{"formula": "Co", "sg": "#225", "case": "(111) facet, 10.2 Å film", "lab value": "Co (Fm-3m): mean surface energy 1.95 J/m² (solid at melting point)", "xc": "DFT (PBE)", "surface energy [J/m2]": 2.10}
{"formula": "demicheleite-(I) (BiSI)", "case": "(010) facet, 4.2 Å film", "xc": "BLYP", "remark": "doubtful: it includes the strain energy of another functional's geometry", "surface energy [J/m2]": 0.06}
{"formula": "MnFeNi2", "sg": "#47", "case": "(110) facet, 4.0 Å film", "xc": "DFT (PBEsol)", "remark": "not the ground state", "surface energy [J/m2]": 2.37}
{"formula": "KYS2", "sg": "#166", "case": "(11-20) facet, 10.1 Å film", "xc": "DFT (PBEsol)", "remark": "doubtful: it includes the strain energy of another functional's geometry", "surface energy [J/m2]": 0.75}
{"formula": "Na3As-type Na3Sb", "case": "(0001) facet, 9.5 Å film", "xc": "SCAN", "remark": "doubtful: it includes the strain energy of another functional's geometry", "surface energy [J/m2]": 0.30}
{"formula": "wurtzite GaAs", "sg": "#186", "case": "(11-20) facet, 6.0 Å film", "lab value": "GaAs (F-43m): surface energy 0.87 J/m² ((110) face, fracture energy, fracture experiments)", "xc": "DFT (PBEsol)", "surface energy [J/m2]": 0.64}
{"formula": "Ti2GaAl", "sg": "#47", "case": "(110) facet, 9.3 Å film", "xc": "RPBE", "remark": "doubtful: it includes the strain energy of another functional's geometry", "surface energy [J/m2]": 1.47}
{"formula": "half-Heusler LiInSn", "case": "(110) facet, 11.8 Å film", "xc": "MACE-MPA-0 (machine-learned potential)", "surface energy [J/m2]": 0.42}
{"formula": "BaClBr", "sg": "P4/nmm", "case": "(100) surface, 4.9 Å film", "xc": "DFT (PBE)", "surface energy [J/m2]": 0.08}
{"formula": "Ni", "sg": "#225", "case": "(001) facet, 5.2 Å film", "lab value": "Ni (Fm-3m): mean surface energy 1.94 J/m² (at melting point, in vacuum, zero creep)", "xc": "DFT (PBE)", "remark": "doubtful: it includes the strain energy of another functional's geometry", "surface energy [J/m2]": 2.25}
{"formula": "AgSe", "sg": "#216", "case": "(110) facet, 10.5 Å film", "xc": "MACE-MPA-0 (machine-learned potential)", "surface energy [J/m2]": 0.17}
{"formula": "matlockite (PbFCl)", "case": "(100) facet, 6.0 Å film", "xc": "DFT (PBE)", "surface energy [J/m2]": 0.34}
{"formula": "Si3C2Ge", "sg": "#119", "case": "(100) facet, 8.1 Å film", "xc": "DFT (r2SCAN)", "surface energy [J/m2]": 1.36}
{"formula": "rutile TiO2", "sg": "P42/mnm", "case": "(110) surface, 9.7 Å film", "lab value": "TiO2 (rutile, P42/mnm): mean surface energy 2.2 J/m² (surface enthalpy)", "xc": "DFT (PBEsol)", "surface energy [J/m2]": 0.85}
{"formula": "NbAsP", "sg": "#12", "case": "(100) facet, 15.8 Å film", "xc": "DFT (r2SCAN)", "surface energy [J/m2]": 2.21}
{"formula": "PtCu3", "sg": "#221", "case": "(111) facet, 8.6 Å film", "xc": "MEAM (force field)", "surface energy [J/m2]": 1.37}
{"formula": "Si2CN4", "sg": "#41", "case": "(100) facet, 13.8 Å film", "xc": "DFT (PBEsol)", "surface energy [J/m2]": 1.30}
{"formula": "TiGeSi", "sg": "Fdd2", "case": "(110) surface, 4.2 Å film", "xc": "DFT (PBEsol)", "surface energy [J/m2]": 1.56}
{"formula": "Sc2AlN3", "sg": "#139", "case": "(001) facet, 13.1 Å film", "xc": "RPBE", "remark": "doubtful: it includes the strain energy of another functional's geometry", "surface energy [J/m2]": 0.81}
{"formula": "InGaN2", "sg": "#156", "case": "(11-20) facet, 6.7 Å film", "xc": "r²SCAN+D4", "remark": "doubtful: it includes the strain energy of another functional's geometry", "surface energy [J/m2]": 1.64}
{"formula": "MnFe2Ni3", "sg": "Pmmm", "case": "(110) surface, 8.1 Å film", "xc": "DFT (PBEsol)", "surface energy [J/m2]": 2.43}
{"formula": "TaNbCN", "sg": "#8", "case": "(010) facet, 9.0 Å film", "xc": "DFT (PBE)", "surface energy [J/m2]": 2.72}
{"formula": "In2PSb", "sg": "#156", "case": "(11-20) facet, 4.4 Å film", "xc": "r²SCAN+rVV10", "remark": "doubtful: it includes the strain energy of another functional's geometry", "surface energy [J/m2]": 0.47}
{"formula": "HfZrO4", "sg": "#4", "case": "(100) facet, 10.2 Å film", "xc": "MACE-MPA-0 (machine-learned potential)", "surface energy [J/m2]": 1.39}
{"formula": "RuNiSi4", "sg": "#123", "case": "(101) facet, 6.4 Å film", "xc": "DFT (PBEsol)", "surface energy [J/m2]": 1.29}
{"formula": "EuGe2-type SrGe2", "case": "(11-20) facet, 10.5 Å film", "xc": "PET-OMat-S (machine-learned potential)", "surface energy [J/m2]": 0.64}
{"formula": "WIrO4", "sg": "#14", "case": "(001) facet, 7.8 Å film", "xc": "DFT (PBE)", "surface energy [J/m2]": 1.09}
{"formula": "hexagonal GaP", "case": "(10-10) facet, 6.7 Å film", "lab value": "GaP (F-43m): surface energy 1.5 J/m² (single crystal, (110) face, indentation bend fracture)", "xc": "DFT-LDA", "remark": "doubtful: it includes the strain energy of another functional's geometry", "surface energy [J/m2]": 0.86}
{"formula": "antifluorite Rh2P", "case": "(111) facet, 12.7 Å film", "xc": "PET-OMAD-S (machine-learned potential)", "surface energy [J/m2]": 1.93}
{"formula": "RuCoAl2", "sg": "#123", "case": "(110) facet, 4.1 Å film", "xc": "DFT-LDA", "remark": "doubtful: it includes the strain energy of another functional's geometry", "surface energy [J/m2]": 2.68}
{"formula": "PdNiGeSi", "sg": "#31", "case": "(010) facet, 5.7 Å film", "xc": "PET-OMat-S (machine-learned potential)", "surface energy [J/m2]": 1.15}
{"formula": "RhCu2", "sg": "#139", "case": "(001) facet, 16.4 Å film", "xc": "PW91", "remark": "doubtful: it includes the strain energy of another functional's geometry", "surface energy [J/m2]": 1.56}